We ran DFT-r2SCAN on Cu2ZnTiS4 (I-42m) (temp. 300 K) and found that its median free path of the heat carriers is 110 nm, its median heat-carrier speed is 2.3 km/s and its median lifetime of the phonons responsible for heat conduction is 44 ps.